r2SCAN+D3(BJ) gives CdGa2As2 (space group Cmmm) (remark: doubtful) a near-Fermi-level density of states (DOS, window half-width ≈ 0.2 eV) of 0.381 states/eV per atom.